Simulation summary

* Li2In4Bi2SeS3 (C2): DFT (r2SCAN) K0 36 GPa
* tetragonal FeAuZn (P4/nmm): DFT (PBEsol) K0 144 GPa
* trigonal RbCdInBr6 (P312): DFT (LDA) (remark: doubtful: it relaxed to a cell whose proportions differ from the given one's by over 8%) K0 28 GPa
* monoclinic Ag4Au4Al (Cm): DFT (r2SCAN) K0 125 GPa
* cubic Sr2AgBi (Fm-3m): DFT (PBEsol) K0 36 GPa
* tetragonal HfZr4Ag (P4/mmm): PET-OMat-S (machine-learned potential) K0 92 GPa
* tetragonal PtNi2PdGe2Si2 (I4mm): PET-OMat-S (machine-learned potential) K0 144 GPa
* orthorhombic Rh5Si2Ge (Pbam): MACE-MPA-0 (machine-learned potential) K0 210 GPa
* Hf4Ti4C5 (R3m): DFT (PBEsol) K0 176 GPa
* orthorhombic Ga3PAsSb (Cmc21): SevenNet-0 (machine-learned potential) K0 55 GPa
* tetragonal Zr2WSi2 (P4/mbm): hybrid DFT (HSE06) K0 187 GPa
* tetragonal Zn3Al (P4/mmm): DFT (PBEsol) K0 87 GPa